{"formula": "amorphous Al2O3 surface bearing 7.2 OH groups per nm²", "case": "reaction MoF6 → MoF5* + F* at a full inhibitor layer of butylphosphonic acid (bound by BuPO3H2 + OH* → PC4H10O3* + H2O; 5.4 per nm²), less one molecule per cell,, 1.11 nm² cell", "xc": "r2SCAN+rVV10", "remark": "not checked against measurements; one patch of a glass that a learned potential made; the reference layer relaxed to a lower form; the slab has a lower form", "reaction energy (from the separated reactants to the adsorbed products) [eV]": -1.37}